First-principles data

| Formula | Case | Functional | Remark | ΔEB(O 1s, initial state) with respect to the pristine-film O average [eV] | O 1s binding energy shift in the initial-state approximation, relative to the same atom without the defect [eV] |
|---|---|---|---|---|---|
| amorphous In-Ga-Zn oxide (In:Ga:Zn = 1:1:2) | O atom (bonded to 2 In and 2 Zn; 3.25 Å from the defect) at interstitial H (charge -1; as H on metal; nearest metals Zn at 1.7 Å, In at 2.1 Å, Zn at 2.3 Å, Ga at 2.6 Å and In at 3.2 Å) | DFT (r2SCAN) | not checked against measurements; a learned potential made the glass; usually not the lowest form at this charge; without the cell's charged background, about 0.2 eV higher per unit of positive charge; with the core hole its sign may differ | -0.44 | -0.03 |
| InGaZnO4 quenched into the amorphous state at 3 K ps⁻¹ | O atom (bonded to 1 Ga and 2 Zn; 2.72 Å from the defect) at an O vacancy (charge +2; the missing O was bonded to 2 Ga and 1 Zn; nearest metals Ga at 1.9 Å, Ga at 2.0 Å, Zn at 2.7 Å, Zn at 2.8 Å and Zn at 3.2 Å) | DFT (r2SCAN) | not checked against measurements; a learned potential made the glass; without the cell's charged background, about 0.2 eV higher per unit of positive charge; with the core hole its sign may differ | -0.03 | 0.24 |
| a-In–Ga–Zn–O with cation ratio In:Ga:Zn = 2:2:1 | O atom (bonded to 2 Ga and 1 Zn; 2.77 Å from the defect) at interstitial H (charge -1; as H on metal; nearest metals Ga at 1.6 Å, In at 1.9 Å, Ga at 2.7 Å, Zn at 3.1 Å and Ga at 3.2 Å) | DFT (r2SCAN) | not checked against measurements; a learned potential made the glass; usually not the lowest form at this charge; without the cell's charged background, about 0.2 eV higher per unit of positive charge; with the core hole its sign may differ | -0.34 | -0.07 |
| a-In–Ga–Zn–O with cation ratio In:Ga:Zn = 5:1:3 | O atom (bonded to 4 In; 2.37 Å from the defect) at interstitial H (charge +1; as a hydroxyl; nearest metals Zn at 2.4 Å, In at 2.5 Å, In at 2.8 Å, In at 3.0 Å and In at 3.1 Å) | DFT (r2SCAN) | not checked against measurements; a learned potential made the glass; without the cell's charged background, about 0.2 eV higher per unit of positive charge; with the core hole its sign may differ | -0.27 | -0.08 |
| a-In–Ga–Zn–O with cation ratio In:Ga:Zn = 3:1:1 | O atom (bonded to 1 In and 2 Zn; 3.42 Å from the defect) at interstitial H (charge -1; as H on metal; nearest metals Zn at 1.7 Å, In at 1.9 Å, Zn at 2.5 Å, Ga at 3.0 Å and In at 3.1 Å) | DFT (r2SCAN) | not checked against measurements; a learned potential made the glass; usually not the lowest form at this charge; without the cell's charged background, about 0.2 eV higher per unit of positive charge; with the core hole its sign may differ | -0.21 | -0.18 |
| amorphous ternary oxide containing indium and gallium in a mole ratio of 1 to 1 | O atom (bonded to 3 In and 1 Ga; 3.20 Å from the defect) at interstitial H (charge -1; as a hydroxyl; nearest metals Ga at 2.3 Å, In at 2.5 Å, In at 2.7 Å, In at 2.7 Å and In at 2.9 Å) | DFT (r2SCAN) | not checked against measurements; a learned potential made the glass; metals trap two of the electrons, and in HSE06 such forms are almost never as stable as charge +1; without the cell's charged background, about 0.2 eV higher per unit of positive charge; with the core hole its sign may differ | -0.43 | 0.00 |
| a-In–Ga–Zn–O with cation ratio In:Ga:Zn = 1:1:4 | O atom (bonded to 1 In, 1 Ga and 1 Zn; 2.77 Å from the defect) at interstitial H (charge -1; as a hydroxyl; nearest metals Zn at 2.3 Å, In at 2.6 Å, Ga at 2.7 Å, In at 2.8 Å and Ga at 2.8 Å) | DFT (r2SCAN) | not checked against measurements; a learned potential made the glass; it may ionize in a larger cell; metals trap two of the electrons, and in HSE06 such forms are almost never as stable as charge +1; without the cell's charged background, about 0.2 eV higher per unit of positive charge; with the core hole its sign may differ | -0.32 | 0.00 |
| In2O3 (amorphous) | O atom (bonded to 4 In; 3.52 Å from the defect) at interstitial H (charge +1; as a hydroxyl; nearest metals In at 2.5 Å, In at 2.6 Å, In at 2.9 Å, In at 3.1 Å and In at 3.3 Å) | DFT (r2SCAN) | not checked against measurements; a learned potential made the glass; the structure isn't a minimum in HSE06; without the cell's charged background, about 0.2 eV higher per unit of positive charge; with the core hole its sign may differ | 0.51 | 0.26 |
| amorphous ternary oxide containing indium and zinc in a mole ratio of 1 to 2 | O atom (bonded to 3 In and 1 Zn; 2.60 Å from the defect) at an O vacancy holding one H (charge -1; as H on metal; the missing O was bonded to 4 In; nearest metals In at 1.9 Å, In at 2.2 Å, In at 2.3 Å, In at 2.7 Å and Zn at 2.9 Å) | DFT (r2SCAN) | not checked against measurements; a learned potential made the glass; it may ionize in a larger cell; metals trap two of the electrons, and in HSE06 such forms are almost never as stable as charge +1; without the cell's charged background, about 0.2 eV higher per unit of positive charge; with the core hole its sign may differ | 0.01 | -0.18 |
| amorphous ternary oxide containing indium and zinc in a mole ratio of 2 to 1 | O atom (bonded to 1 In and 3 Zn; 3.23 Å from the defect) at an O vacancy (charge 0; the missing O was bonded to 2 In and 2 Zn; nearest metals In at 1.7 Å, Zn at 2.2 Å, In at 2.4 Å, Zn at 2.6 Å and Zn at 3.3 Å) | DFT (r2SCAN) | not checked against measurements; a learned potential made the glass; with the core hole its sign may differ | 0.01 | -0.16 |
| amorphous ternary oxide containing gallium and zinc in a mole ratio of 1 to 2 | O atom (bonded to 2 Ga and 1 Zn; 3.93 Å from the defect) at interstitial H (charge +1; as a hydroxyl; nearest metals Ga at 2.4 Å, Zn at 2.5 Å, Zn at 2.6 Å, Ga at 2.8 Å and Zn at 3.1 Å) | DFT (r2SCAN) | not checked against measurements; a learned potential made the glass; without the cell's charged background, about 0.2 eV higher per unit of positive charge; with the core hole its sign may differ | 0.54 | 0.02 |
| amorphous Ga-Zn oxide (Ga:Zn = 1:1) | O atom (bonded to 1 Ga and 3 Zn; 3.14 Å from the defect) at an O vacancy (charge 0; the missing O was bonded to 3 Ga; nearest metals Ga at 1.5 Å, Ga at 1.7 Å, Ga at 2.7 Å, Zn at 3.1 Å and Zn at 3.2 Å) | DFT (r2SCAN) | not checked against measurements; a learned potential made the glass; with the core hole its sign may differ | -0.17 | -0.06 |
| a-In–Ga–Zn–O with cation ratio In:Ga:Zn = 2:1:2 | O atom (bonded to 1 In and 2 Ga; to 2 In and 2 Ga without the defect; 1.99 Å from the defect) at an O vacancy holding one H (charge +1; as H on metal; the missing O was bonded to 1 In and 2 Ga; nearest metals Ga at 2.1 Å, Ga at 2.4 Å, In at 2.7 Å, Zn at 3.2 Å and Zn at 3.2 Å) | DFT (r2SCAN) | not checked against measurements; a learned potential made the glass; without the cell's charged background, about 0.2 eV higher per unit of positive charge; with the core hole its sign may differ | 0.25 | 0.69 |
| amorphous ternary oxide containing indium and gallium in a mole ratio of 2 to 1 | O atom (bonded to 3 In and 1 Ga; 2.69 Å from the defect) at an O vacancy (charge 0; the missing O was bonded to 4 In; nearest metals In at 1.9 Å, In at 2.1 Å, In at 2.2 Å, In at 2.6 Å and In at 3.6 Å) | DFT (r2SCAN) | not checked against measurements; a learned potential made the glass; it may ionize in a larger cell; with the core hole its sign may differ | 0.02 | 0.21 |
| a-In–Ga–Zn–O with cation ratio In:Ga:Zn = 4:2:3 | O atom (bonded to 2 In and 2 Zn; 2.87 Å from the defect) at an O vacancy (charge +2; the missing O was bonded to 2 In and 2 Zn; nearest metals Zn at 2.3 Å, In at 2.5 Å, Zn at 2.6 Å, In at 3.1 Å and In at 3.3 Å) | DFT (r2SCAN) | not checked against measurements; a learned potential made the glass; without the cell's charged background, about 0.2 eV higher per unit of positive charge; with the core hole its sign may differ | 0.46 | 0.20 |
| a-In–Ga–Zn–O with cation ratio In:Ga:Zn = 2:1:1 | O atom (bonded to 1 In and 2 Ga; to 1 In, 2 Ga and 1 Zn without the defect; 2.46 Å from the defect) at an O vacancy holding two H (charge +2; as one H on metal and a hydroxyl; the missing O was bonded to 1 In, 1 Ga and 1 Zn; nearest metals Ga at 1.8 Å, Zn at 2.1 Å, In at 2.1 Å, Ga at 3.0 Å and Zn at 3.6 Å) | DFT (r2SCAN) | not checked against measurements; a learned potential made the glass; includes a lasting rearrangement of the glass; without the cell's charged background, about 0.2 eV higher per unit of positive charge; with the core hole its sign may differ | 0.33 | 0.14 |
| a-In–Ga–Zn–O with cation ratio In:Ga:Zn = 2:3:1 | O atom (bonded to 3 In; 3.07 Å from the defect) at an O vacancy holding one H (charge -1; as H on metal; the missing O was bonded to 1 In and 2 Ga; nearest metals Ga at 1.6 Å, Ga at 2.2 Å, In at 2.5 Å, Ga at 2.7 Å and Ga at 3.5 Å) | DFT (r2SCAN) | not checked against measurements; a learned potential made the glass; it may ionize in a larger cell; metals trap two of the electrons, and in HSE06 such forms are almost never as stable as charge +1; without the cell's charged background, about 0.2 eV higher per unit of positive charge; with the core hole its sign may differ | -0.53 | -0.10 |
| amorphous ternary oxide containing indium and gallium in a mole ratio of 3 to 1 | O atom (bonded to 2 In and 1 Ga; 2.46 Å from the defect) at interstitial H (charge -1; as H on metal; nearest metals Ga at 1.5 Å, Ga at 3.0 Å, In at 3.0 Å, Ga at 3.1 Å and Ga at 3.2 Å) | DFT (r2SCAN) | not checked against measurements; a learned potential made the glass; usually not the lowest form at this charge; without the cell's charged background, about 0.2 eV higher per unit of positive charge; with the core hole its sign may differ | -0.15 | -0.06 |
| amorphous In-Ga-Zn oxide (In:Ga:Zn = 1:3:6) | O atom (bonded to 4 Zn; 3.02 Å from the defect) at an O vacancy (charge 0; the missing O was bonded to 1 In, 1 Ga and 2 Zn; nearest metals Ga at 1.7 Å, Zn at 1.7 Å, Zn at 1.9 Å, In at 2.8 Å and Ga at 3.5 Å) | DFT (r2SCAN) | not checked against measurements; a learned potential made the glass; with the core hole its sign may differ | 0.25 | 0.08 |
| amorphous In-Ga-Zn oxide (In:Ga:Zn = 2:1:3) | O atom (bonded to 1 In and 3 Zn; 3.40 Å from the defect) at interstitial H (charge -1; as a hydroxyl; nearest metals Zn at 2.3 Å, Zn at 2.4 Å, Zn at 2.5 Å, In at 2.5 Å and Zn at 2.7 Å) | DFT (r2SCAN) | not checked against measurements; a learned potential made the glass; it may ionize in a larger cell; metals trap two of the electrons, and in HSE06 such forms are almost never as stable as charge +1; includes a lasting rearrangement of the glass; without the cell's charged background, about 0.2 eV higher per unit of positive charge; with the core hole its sign may differ | -0.21 | -0.38 |
| a-In–Ga–Zn–O with cation ratio In:Ga:Zn = 5:1:6 | O atom (bonded to 1 In, 1 Ga and 2 Zn; 3.32 Å from the defect) at an O vacancy holding two H (charge +2; as one H on metal and a hydroxyl; the missing O was bonded to 1 In and 3 Zn; nearest metals Zn at 1.8 Å, In at 2.0 Å, Zn at 2.4 Å, Zn at 2.4 Å and In at 3.6 Å) | DFT (r2SCAN) | not checked against measurements; a learned potential made the glass; includes a lasting rearrangement of the glass; without the cell's charged background, about 0.2 eV higher per unit of positive charge; with the core hole its sign may differ | 0.21 | 0.02 |
| a-In–Ga–Zn–O with cation ratio In:Ga:Zn = 3:1:2 | O atom (of a hydroxyl; neighbours Ga at 1.92 Å (which has 5 O), Zn at 1.94 Å (5 O); H at 0.988 Å; 0.99 Å from the defect) at an O vacancy holding two H (charge +2; as one H on metal and a hydroxyl; the missing O was bonded to 2 In and 1 Ga; nearest metals In at 2.1 Å, In at 2.4 Å, Ga at 2.4 Å, Ga at 3.2 Å and Zn at 3.5 Å) | DFT (r2SCAN) | not checked against measurements; a learned potential made the glass; without the cell's charged background, about 0.2 eV higher per unit of positive charge; with the core hole its sign may differ | 0.49 | 0.78 |
| a-In–Ga–Zn–O with cation ratio In:Ga:Zn = 1:3:2 | O atom (bonded to 2 Ga and 1 Zn; 3.16 Å from the defect) at an O vacancy (charge +2; the missing O was bonded to 2 Ga and 1 Zn; nearest metals Ga at 2.3 Å, Zn at 2.7 Å, Ga at 3.2 Å, Ga at 3.4 Å and Zn at 3.5 Å) | DFT (r2SCAN) | not checked against measurements; a learned potential made the glass; without the cell's charged background, about 0.2 eV higher per unit of positive charge; with the core hole its sign may differ | 0.34 | 0.12 |
| amorphous ternary oxide containing indium and gallium in a mole ratio of 1 to 2 | O atom (bonded to 2 In and 1 Ga; to 3 In and 1 Ga without the defect; 3.63 Å from the defect) at an O vacancy holding one H (charge +1; as H on metal; the missing O was bonded to 2 In and 1 Ga; nearest metals Ga at 1.9 Å, In at 2.2 Å, In at 2.4 Å, Ga at 3.0 Å and Ga at 3.4 Å) | DFT (r2SCAN) | not checked against measurements; a learned potential made the glass; without the cell's charged background, about 0.2 eV higher per unit of positive charge; with the core hole its sign may differ | -0.85 | -0.47 |